At the PBEsol level, the (001) surface of LiLaGe2 in Pnma (10.8 Å film) shows a surface energy per unit area of 1.08 J m⁻².
At the HSE06 level, a Pd_{Ca} center in fluorite CaF₂ (1 in 8) shows a calculated ε(lowest unoccupied) − ε(highest occupied) of 3.859 eV, a total spin magnetic moment of the cell of 2 Bohr magnetons and a largest on-site spin moment of 1.633 Bohr magnetons.
According to r2SCAN, SrMgAg in Fmmm has a unit-cell parameter a of 6.490 Å, a unit-cell parameter b of 6.486 Å, a unit-cell edge length c of 16.22 Å, a ρ_calc of 4.277 g/cc, a mean NN distance of 3.064 Å and a Sr–neighbour distance averaged over the 9 closest atoms of 3.511 Å.
At the PBEsol level, monoclinic Co₃PtCu₈Al₂ in No. 6 shows a volume of 11.9 Å³ per atom.
At the optPBE-vdW level, the (110) surface of Au5Zn4Ge in P4/mmm (4.5 Å film) (remark: doubtful: it includes the strain energy of another functional's geometry) shows a surface energy per unit area of 0.55 J m⁻².
According to HSE06, a neutral Al vacancy (5-fold site) in La2Zn4Al3Si in P-4m2 (40-atom cell, from the pure elements) (remark: doubtful: it includes the strain energy of another functional's geometry) has a defect formation enthalpy ΔHf of 1.19 eV.
At the HSE06 level, an Ir_{Co} center in rhombohedral MoRu₁₀Co in No. 148 (1 in 4) shows a ΔE_sub of -1.50 eV.
At the HISS level, orthorhombic Ca₆As₃O₂ in No. 69 shows a DOS near EF (about ±0.4 eV) of 0.450 states/eV per atom.
At the r2SCAN level, Hg substituting for Ag in Ag2CdSiSe4 in I-42m (1 in 8) shows a unit-cell parameter a of 5.866 Å, a unit-cell edge length c of 12.17 Å, an average distance from the dopant site to its 4 nearest neighbors of 2.765 Å and a volume change per atom of 1.824 %.
According to HSE06, a (010)-oriented monoclinic In₃NAsSb surface in No. 8 (6.1 Å film) has a calculated minimum vertical band gap of 1.191 eV.
At the HSE06 level, a (110)-oriented tetragonal HfTa₄Ir₅ surface in No. 123 (8.1 Å film) (remark: doubtful: it includes the strain energy of another functional's geometry) shows a surface energy per unit area of 2.90 J m⁻².
At the r²SCAN+rVV10 level, a two-dimensional (2D) nanosheet of monoclinic NiC₄N₂H₈O₄ in No. 12 (1 layer) shows a magnetic moment of 0.11 Bohr magnetons per atom.
According to PBEsol, a (10-10)-oriented hexagonal ScAu₅ surface in No. 189 (4.3 Å film) has an electron work function of 4.97 eV.
According to r2SCAN, tetragonal Pd₁₀Au₂SbAs in No. 139 has a ρ_calc of 11.84 g/cc, a mean NN distance of 2.605 Å, a unit-cell parameter a of 5.734 Å, a unit-cell edge length c of 14.12 Å, an As–neighbour distance averaged over the 8 closest atoms of 2.505 Å and a Sb–neighbour distance averaged over the 8 closest atoms of 2.594 Å.
According to HSE06, a Srᵢ[0] center in hexagonal SrCuGe in No. 194 (24-atom cell) has a DOS near EF (about ±0.4 eV) of 0.295 states/eV per atom.
At the r²SCAN+D3(BJ) level, a v_{Ga}[0] center (site 2 of 8) in trigonal Ga₈TeSe₆S in No. 156 (48-atom cell) shows an average outward movement of the atoms coordinating the defect site of -0.271 Å and a maximum host-atom displacement of 1.259 Å.